Crystal; Symmetry; Method; Remark; Formation energy [eV/atom]
ordered MoS0.5Se1.5; #187; r²SCAN+D3(BJ); -; -0.82
BaMn2Nb2O9; Cmc21; PBE+U; -; -2.66
Zr2Ti2VN5; R-3m; SevenNet-0 (machine-learned potential); -; -1.51
T2-Mo5B2Si; -; PET-OMat-S (machine-learned potential); -; -0.41
PbSi4C3Ge2; #156; vdW-DF-cx; doubtful: it includes the strain energy of another functional's geometry; 0.15
Sr2ZrSnO6; #99; r²SCAN+rVV10; -; -3.08
BiSbTe2; #156; LDA; -; -0.14
Nb3VSe8; P3m1; LDA; doubtful: it includes the strain energy of another functional's geometry; -0.85
GeZrO4; #115; WC; doubtful: it includes the strain energy of another functional's geometry; -2.37
TaW2MoC4; #38; BLYP; doubtful: it includes the strain energy of another functional's geometry; -0.23
SrAg2Si2; #139; PBE; -; -0.30
Sc2ZrO5; #36; PBE; -; -3.59
In2Al2As3Sb; #6; TPSS; -; -0.26
Hf2VSb3; #63; PBE; -; -0.37
Gd3Pt2Ga5Ge4; Immm; PBE+U; -; -0.55
ordered In0.2Ga0.8Sb; #160; revTPSS; doubtful: it includes the strain energy of another functional's geometry; -0.07
SiNb2N3; P-3m1; PET-OMat-S (machine-learned potential); -; -0.68
ordered Zr0.5Ti0.5Se2; #115; r2SCAN; -; -1.08
ordered Si0.5Ge0.5; #51; PBE; -; 0.02
In5GaAs6; #6; PBEsol; doubtful: it includes the strain energy of another functional's geometry; -0.22
Li2Cl3; #167; SevenNet-l3i5 (machine-learned potential); doubtful: it relaxed to a cell whose proportions differ from the given one's by over 8%; -1.30
Cs2TaNbO6; #123; LDA; -; -2.72
Na2ZnMnO4; #187; PW91; -; -1.39
WHfO4; #113; PBE; -; -2.51